Calculated properties

compound  symmetry  theory  elongation of the equilibrium shape  flatness of the equilibrium shape  share of the equilibrium shape on its main form of face [%]  mean surface energy of the equilibrium shape [J/m²]  formation energy of a 5 nm particle [eV per atom]  sphericity of the equilibrium shape
Ta3S4  P6_3/m  r2SCAN+rVV10  1.21  1  45  1.08  -0.992  0.95
Ba2In2Sb3  C2/m  r²SCAN  1.02  1.136  16  0.38  -0.705  0.93
AgGe2Sb3  Cc  r2SCAN+rVV10  1.13  1.08  23  0.571  0.275  0.95
TiRu3O8  Immm  r²SCAN  1.15  1.21  36.8  1.28  -1.570  0.89